(145̄0)-oriented Cs₂Rb₃KTa₂O₈ surface [R3, rhombohedral] | DFT (r2SCAN) (remark: perhaps lowered by a distortion) | surface energy 0.3 J m⁻²
(21̄1̄2)-oriented Cr₂BeSi₃ surface [P3₁12, trigonal] | DFT (r2SCAN) | surface energy 2.0 J m⁻²